Calculated properties

Compound	Symmetry	System	Method	Remark	Highest-frequency Γ mode without LO–TO splitting [cm^-1]	experimental value
Ga2S2Se	Imm2	-	PBEsol	without LO-TO splitting	333	-
cubic KNbO3	-	under biaxial strain of -2.25% in the (110) plane	PBE	without LO-TO splitting	525	unstrained KNbO3 (cubic, Pm-3m): highest zone-centre phonon = 815 cm⁻¹ (1180 K, LO3 mode, IR reflectance)
ordered GeS0.5Se0.5	Pmn21, #31	-	r2SCAN+rVV10	without LO-TO splitting	316	-
2H-Ag	-	-	r²SCAN	without LO-TO splitting	167	-
Y4As2Te3	P-43m, #215	-	PET-MAD-S 1.6 (machine-learned potential)	without LO-TO splitting	193	-
ordered Hg0.5Zn0.5Se0.5Te0.5	R3m, #160	-	PBE	without LO-TO splitting	193	-
Ag3Cu2NiSn2	Pm, #6	-	PET-OMat-S (machine-learned potential)	without LO-TO splitting	183	-
LuTaO4	P-4m2, #115	under 12 GPa pressure	PET-OMat-S (machine-learned potential)	without LO-TO splitting	712	-
MgGeN2	P3m1, #156	under 4 GPa pressure	PET-OMat-S (machine-learned potential)	without LO-TO splitting	805	-
Sb2Te3	-	atomically thin sheet, biaxial in-plane strain ε = -1%	LDA	without LO-TO splitting	184	-
Ge2SeSO6	Pm	-	SevenNet-l3i5 (machine-learned potential)	doubtful: it relaxed to a cell whose proportions differ from the given one's by over 8%; without LO-TO splitting	856	-
cuprite Cu2O	-	under +2.25% shear between [001] and [110]	PET-OMat-S (machine-learned potential)	without LO-TO splitting	621	unstrained Cu2O (Pn-3m): highest zone-centre phonon = 79 meV (Γ4- (Γ15-) mode)